Task: estimate the r2SCAN+rVV10 result for SiBCP (space group R3m).
Answer: volume 11.2 Å³/atom

Task: estimate the DFT-r2SCAN result for RbNb$_4$O$_{10}$ (space group C2/m).
Answer: volume 18.5 Å³/atom